First-principles data

Compound  Case  Method  Remark  Energy to form the defect with net charge 0 and H2 intact [eV]
molecule of H2 occupying an interstice of an amorphous InGaZnO4 network quenched at 3 kelvin per picosecond  relative to H2 in the gas phase, Fermi level at the CBM, averaged over positions next to voids  HISS  a learned potential made the glass; not checked against measurements  0.20